First-principles data

formula & case & theory & remark & result \\
\hline
W(110) with 0.9 Cl/nm² on the terrace & etch step *WO2 + *Cl → WO2Cl(g) (the W is an adatom, and takes Cl from the terrace), simulation cell with a 1.13 nm² cross-section parallel to the surface & r2SCAN+rVV10 & not checked against measurements; the open-shell product is less sure & ΔE$_{rxn}$ including desorption of the products 6.26 eV; product desorption energy 5.57 eV; desorption energy of the gaseous product from its lowest adsorbed form found 5.66 eV \\
loss of one H atom from adsorbed CHCHCHCHCHCC to the Mo(110) surface, leaving CCHCHCHCHCC* and H* & - & optB88-vdW//rev-vdW-DF2 & not checked against measurements & reaction energy for separately adsorbed reactants and products -0.34 eV \\
hydroxylated m-ZrO$_{2}$($\bar{1}$11) with 4.5 × 10¹⁴ bridging OH/cm² & reaction [C4H10O3P]H* + MoO2Cl2 → [C4H10O3P]MoO2Cl* + HCl at a full inhibitor layer of butylphosphonic acid (bound by BuPO3H2 + OH* → PC4H10O3* + H2O; 4.5 per nm²), cell footprint 1.33 nm² & HSE06-D3(BJ)//r2SCAN+rVV10 & not checked against measurements; a chelated product may be lower; the reference layer relaxed to a lower form & reaction energy from the separated reactants to the adsorbed products -0.40 eV \\
CH$_{2}$NC* → CH$_{2}$* + CN* on Ni-terminated δ-Ni$_{2}$Si(100) (b < a < c) & - & r2SCAN+rVV10//rev-vdW-DF2 & not checked against measurements & reaction energy for separately adsorbed reactants and products -0.47 eV \\